First-principles data

| Compound | Space group | System | Method | Remark | Result |
|---|---|---|---|---|---|
| Si0.5Ge0.5(100) surface with OH on the Si atom and H on the Ge atom of every dimer, on alternating sides of the dimer row | - | etch step (*Ge)(*GeH)(*Si)Si(OH) + HBr(g) → (*Ge)(*Si)SiBr(OH) + *GeH2 (HBr breaking the Si-Ge dimer bond), central Si, starting bonds to O/Si/Ge/Ge = 1.66/2.36/2.40/2.46 Å, dissociation of the 2.46 Å bond, 1.22 nm² per cell | HSE06-D3(BJ)//r2SCAN+rVV10 | its k-points omit Γ, so the gap may be too wide; one random arrangement of the alloy | theoretical thin-slab bandgap (before the etch step, surface states included) 1.89 eV; vacuum-aligned HOMO level of the starting slab -4.99 eV; energy of the lowest unoccupied state of the initial slab, referenced to vacuum -3.10 eV; theoretical electronic band gap of the thin slab model at the end of the step, including surface states, with any evolved gas removed 1.97 eV; vacuum-referenced energy of the slab's highest occupied state after reaction and desorption of any volatile product -5.10 eV; lowest unoccupied eigenvalue of the reacted slab, referenced to the vacuum level, with no gas-phase products present -3.13 eV |
| amorphous In-Ga oxide (In:Ga = 1:5) | - | O atom (bonded to 1 In and 3 Ga at 1.87 to 2.28 Å), defect-free, quenched sample 7 | r2SCAN with semicore states | such values missed their lab check; a learned potential made the glass | ¹⁷O quadrupole coupling constant (C_Q) -4.00 MHz |
| amorphous InGaO_x (In/Ga = 2/1) | - | O atom (bonded to 3 In; 3.27 Å from the defect) at an O vacancy (charge 0; the missing O was bonded to 1 In and 2 Ga; nearest metals Ga at 1.7 Å, Ga at 2.0 Å, In at 2.4 Å, In at 2.9 Å and Ga at 3.7 Å) | r2SCAN | not checked against measurements; a learned potential made the glass; it may ionize in a larger cell; with the core hole its sign may differ | initial-state oxygen 1s core-electron binding energy minus its mean value in the film without defects -0.55 eV; O 1s binding energy shift in the initial-state approximation, relative to the same atom without the defect 0.03 eV |
| AlH(CH3)2* dissociating to Al(CH3)2* + H* on Al/Cu-terminated θ-CuAl2(101) | - | - | r2SCAN+rVV10//rev-vdW-DF2 | the same calculation in rev-vdW-DF2 missed its lab check; it probably has a faster way to split | activation energy (Ea) relative to the adsorbed reactant state 0.11 eV; apparent activation barrier, referenced to the gas-phase reactant -1.55 eV |
| aqueous cleavage of the Si-N bond of Si(OPO(OH)2)(OH)2-NHSiH3 (a cluster model of nitride in phosphoric acid) by two HF | - | associative alternative to the most favorable pathway found, 1 M etchant as a preformed complex, 3 added explicit waters | ωB97M-V/C-PCM//B3LYP-D4 | this method missed its lab check; ωB97M-V's Si-N barriers are far below those from measured etch rates | Gibbs energy of activation at 25 °C taken as the largest increase from the reactants or any preceding minimum 38.5 kJ mol⁻¹ |
| bare rhodium (111) substrate | - | band of the Si-Cl stretch of Cl bonded to Rh and Si (one mode per cell) at the reacting site before the step SiH2Cl* → SiH2* + Cl* (earlier: SiH2Cl2 dissociates at its bond to Cl), cell covering 1.0 square nanometres | r2SCAN+rVV10 | such values missed their lab check in r2SCAN+rVV10 | harmonic vibrational wavenumber ν̃ 368 cm⁻¹; harmonic wavenumber after deuteration (H → D) 354 cm⁻¹ |
| cubic ordered In0.25Al0.75P | P-43m | substitutional Mg impurity at the In site (Mg(In)), atomically ordered alloy | HSE06 | not checked against measurements | maximum stable charge state 0.00 e; lower end of the stable charge-state range -1 e |
| regular As-As bond with added NH near the interface of Al2O3 on As-terminated In0.5Ga0.5As(001) | - | in the In0.5Ga0.5As, 1.2 Å away from interface 1 with Al2O3, top (001) face, arsenic termination | r2SCAN | one site in one model; this method missed its lab check | N–H bond length in charge state 0 1.009 Å; harmonic N-H bond-stretching frequency, q = 0 3552 cm⁻¹; anharmonic N-H stretch wavenumber, charge state 0 3390 cm⁻¹; harmonic N-D bond-stretching wavenumber, charge state q = 0 2596 cm⁻¹; anharmonic N-D stretching frequency, charge state 0 2509 cm⁻¹ |